Computed values

When a (011)-oriented Pr<sub>4</sub>N<sub>2</sub>Te<sub>3</sub> surface (space group Pnma, no. 62) (outermost layer Te, subsurface Pr) is calculated with r2SCAN+rVV10, the γ<sub>surf</sub> is 0.91 J/m^2.
When a tin antisite on the copper site in Cu<sub>2</sub>BeSnSe<sub>4</sub> (space group I-4, no. 82) (direct coordinates 0 0.5 0.25, Wyckoff symbol 2c) is calculated with r2SCAN with HSE06 band edges (remark: further charges may be stable), the number of unpaired electrons (q = +3) is 0.00, the number of unpaired electrons (q = +2) is 1 and the number of unpaired electrons (q = +1) is 0.00.
When YTeI (space group Pmmn, no. 59) is calculated with r2SCAN+rVV10, the formation energy from the elements is -1.65 eV/atom.
When a neutral vacancy on the oxygen sublattice in rhombohedral YOF (O-rich chemical potentials) is calculated with DFT-r2SCAN, the defect formation energy without geometry optimisation is 7.25 eV and the total magnetic moment change ΔM is 0.0 μB.